DFT results

UNi4Pt (R3m) by PBEsol -> density 13.73 g/cm³, mean distance to the nearest neighbour 2.534 Å, lattice constant a 4.794 Å, lattice constant c 12.17 Å, mean distance from Pt to its 6 nearest neighbours 2.456 Å, mean distance from Ni to its 6 nearest neighbours 2.510 Å
Sc2GaSn3 (001) (I41/amd), d_slab = 7.5 Å by r²SCAN -> surface energy 1.0 J/m2
Sc3GaO (Pmmm) by PBEsol -> density of states within about 0.4 eV of the Fermi level 0.567 states/eV per atom, shear modulus (Hill average) 42.99 GPa, Young's modulus (Hill average) 112.7 GPa, Poisson's ratio (Hill average) 0.311, longitudinal speed of sound in a polycrystal 5.913 km/s, transverse speed of sound in a polycrystal 3.097 km/s
Co5InAl4 (P4/mmm) by PBEsol -> elastic constant C33 278.3 GPa, elastic constant C44 131.4 GPa, Poisson's ratio (Hill average) 0.248, longitudinal speed of sound in a polycrystal 6.779 km/s, transverse speed of sound in a polycrystal 3.924 km/s, elastic Debye temperature 567.8 K